First-principles data

GaAl2N3 [Cmc2_1], neutral Al_Ga defect, 24-atom supercell, elemental reference states by r2SCAN meta-GGA (remark: doubtful: it includes the strain energy of another functional's geometry) => E_f -1.98 eV